Computed values

crystal	case	theory	remark	result
surface-fluorinated monoclinic HfO2(-111) (F areal density 18.3 nm⁻²)	one impact of a neutral 25 eV He atom, incident along the normal, aimed at a point 0.1 Å from the highest Hf atom, on a line that passes 0.54 Å from F 1.8 Å above the top and 0.10 Å from Hf at the top, slab at 0 K, depths below the host's highest atom, negative above it	r2SCAN molecular dynamics	one trajectory, not a mean	projectile depth in the 11.7 fs snapshot -1.99 Å; projectile depth in the 13.9 fs snapshot -1.88 Å; projectile depth in the 22.7 fs snapshot -1.61 Å; projectile depth in the 31.9 fs snapshot -1.93 Å; projectile depth in the 38.7 fs snapshot -2.72 Å; projectile depth in the 47.6 fs snapshot -3.94 Å
GaN(0001), with three Cl for every four top Ga atoms	one impact of a neutral 15 eV Ar atom, incident along the normal, aimed at a point 0.1 Å from the highest atom, which is Cl, on a line that passes 0.13 Å from Cl 2.1 Å above the top and 0.40 Å from Ga at the top, slab at 0 K, depths below the host's highest atom, negative above it	r2SCAN molecular dynamics	one trajectory, not a mean	projectile depth in the 76.6 fs snapshot -4.25 Å; projectile depth in the 95.7 fs snapshot -4.81 Å; projectile depth in the 115.4 fs snapshot -5.37 Å
bare alpha-quartz SiO2(0001) capped by Si–O–Si bridges	one impact of a neutral 25 eV Kr atom, incident along the normal, aimed at a point 0.1 Å from the highest Si atom, on a line that passes 1.57 Å from O at the top and 1.51 Å from O 0.1 Å below the top, slab at 0 K, depths below the host's highest atom, negative above it	r2SCAN molecular dynamics	one trajectory, not a mean	projectile depth in the 1.3 fs snapshot -3.25 Å; projectile depth in the 9.8 fs snapshot -2.60 Å; projectile depth in the 18.4 fs snapshot -1.96 Å; projectile depth in the 29.1 fs snapshot -1.24 Å; projectile depth in the 35 fs snapshot -0.95 Å; projectile depth in the 64.9 fs snapshot -0.74 Å
clean Cu(111)	one impact of a neutral 5 eV F atom, incident along the normal, on a line that passes 0.71 Å from Cu at the top and 1.90 Å from Cu at the top, slab at 0 K, depths below the host's highest atom, negative above it	r2SCAN molecular dynamics	one trajectory, not a mean	projectile depth in the 44.3 fs snapshot -1.43 Å; projectile depth in the 53.5 fs snapshot -1.71 Å; projectile depth in the 159.4 fs snapshot -1.94 Å; projectile depth in the 336.9 fs snapshot -1.76 Å; projectile depth in the 482.2 fs snapshot -1.68 Å; projectile depth in the 686.2 fs snapshot -1.47 Å